Simulation summary

CoNi7 [P-6m2]
functional: r²SCAN
average second-order on-site IFC of Co atoms: 149 N/m
average second-order on-site IFC of Ni atoms: 143 N/m

CrWO3 [P21/c, #14]
functional: r²SCAN+U
average second-order on-site IFC of Cr atoms: 302 N/m
average second-order on-site IFC of W atoms: 393 N/m
average second-order on-site IFC of O atoms: 212 N/m

Ba5P2O2 [Ima2, #46]
functional: r²SCAN+rVV10
average second-order on-site IFC of Ba atoms: 76 N/m
average second-order on-site IFC of P atoms: 58 N/m
average second-order on-site IFC of O atoms: 76 N/m

SmOBr [P4/nmm]
functional: r²SCAN+rVV10
average second-order on-site IFC of Sm atoms: 217 N/m
average second-order on-site IFC of O atoms: 192 N/m
average second-order on-site IFC of Br atoms: 55 N/m

Al4B6O15 [R3, #146]
functional: r²SCAN
average second-order on-site IFC of Al atoms: 355 N/m
average second-order on-site IFC of B atoms: 642 N/m
average second-order on-site IFC of O atoms: 417 N/m

YMgIn [P-62m, #189]
functional: r²SCAN
average second-order on-site IFC of Y atoms: 78 N/m
average second-order on-site IFC of Mg atoms: 68 N/m
average second-order on-site IFC of In atoms: 91 N/m

Mg5TeSe4 [P3m1]
functional: r²SCAN+rVV10
average second-order on-site IFC of Mg atoms: 94 N/m
average second-order on-site IFC of Te atoms: 110 N/m
average second-order on-site IFC of Se atoms: 106 N/m

Ti5VC6 [C2/m, #12]
functional: r²SCAN
average second-order on-site IFC of Ti atoms: 290 N/m
average second-order on-site IFC of V atoms: 200 N/m
average second-order on-site IFC of C atoms: 256 N/m

Ag2InGaTe4 [I-42m, #121]
functional: r²SCAN+rVV10
average second-order on-site IFC of Ag atoms: 57 N/m
average second-order on-site IFC of In atoms: 105 N/m
average second-order on-site IFC of Ga atoms: 116 N/m
average second-order on-site IFC of Te atoms: 113 N/m

YB6 (yttrium hexaboride) [Pm-3m, #221]
functional: r²SCAN
average second-order on-site IFC of Y atoms: 20 N/m
average second-order on-site IFC of B atoms: 372 N/m

Sc3NiSi3 [C2/m]
functional: r²SCAN
average second-order on-site IFC of Sc atoms: 130 N/m
average second-order on-site IFC of Ni atoms: 123 N/m
average second-order on-site IFC of Si atoms: 157 N/m

Er2Sn2O7 (erbium stannate) [Fd-3m, #227]
functional: r²SCAN
average second-order on-site IFC of Er atoms: 179 N/m
average second-order on-site IFC of Sn atoms: 468 N/m
average second-order on-site IFC of O atoms: 216 N/m

Ga4SnO7 [Pmn21]
functional: r²SCAN
average second-order on-site IFC of Ga atoms: 376 N/m
average second-order on-site IFC of Sn atoms: 146 N/m
average second-order on-site IFC of O atoms: 251 N/m

SnBr2 (tin(II) bromide) [P63/m, #176]
functional: r²SCAN+rVV10
average second-order on-site IFC of Sn atoms: 56 N/m
average second-order on-site IFC of Br atoms: 48 N/m

tetragonal ZrOS [P4/nmm]
functional: r²SCAN
average second-order on-site IFC of Zr atoms: 250 N/m
average second-order on-site IFC of O atoms: 216 N/m
average second-order on-site IFC of S atoms: 155 N/m

RbCaSb [P4/nmm, #129]
functional: r²SCAN+rVV10
average second-order on-site IFC of Rb atoms: 19 N/m
average second-order on-site IFC of Ca atoms: 72 N/m
average second-order on-site IFC of Sb atoms: 67 N/m

HgZn3S4 [Pmn21, #31]
functional: r²SCAN
average second-order on-site IFC of Hg atoms: 75 N/m
average second-order on-site IFC of Zn atoms: 107 N/m
average second-order on-site IFC of S atoms: 144 N/m

Ag3SbTe3 [R-3]
functional: r²SCAN+rVV10
average second-order on-site IFC of Ag atoms: 46 N/m
average second-order on-site IFC of Sb atoms: 59 N/m
average second-order on-site IFC of Te atoms: 76 N/m

BaTa2O6 (barium metatantalate) [P-31m, #162]
functional: r²SCAN
average second-order on-site IFC of Ba atoms: 74 N/m
average second-order on-site IFC of Ta atoms: 516 N/m
average second-order on-site IFC of O atoms: 230 N/m

KAl(CO3)(OH)2 [Cmcm]
functional: r²SCAN
average second-order on-site IFC of K atoms: 40 N/m
average second-order on-site IFC of Al atoms: 352 N/m
average second-order on-site IFC of H atoms: 268 N/m
average second-order on-site IFC of C atoms: 911 N/m
average second-order on-site IFC of O atoms: 422 N/m

Cu2Al2TeSe3 [C2, #5]
functional: r²SCAN
average second-order on-site IFC of Cu atoms: 60 N/m
average second-order on-site IFC of Al atoms: 157 N/m
average second-order on-site IFC of Te atoms: 150 N/m
average second-order on-site IFC of Se atoms: 143 N/m

InAl2N3 [Cmc21, #36]
functional: r²SCAN
average second-order on-site IFC of In atoms: 249 N/m
average second-order on-site IFC of Al atoms: 340 N/m
average second-order on-site IFC of N atoms: 303 N/m

BaTi2O5 (barium dititanate) [C2, #5]
functional: r²SCAN
average second-order on-site IFC of Ba atoms: 109 N/m
average second-order on-site IFC of Ti atoms: 382 N/m
average second-order on-site IFC of O atoms: 199 N/m

Sc3PbC [Pm-3m, #221]
functional: r²SCAN
average second-order on-site IFC of Sc atoms: 137 N/m
average second-order on-site IFC of Pb atoms: 96 N/m
average second-order on-site IFC of C atoms: 173 N/m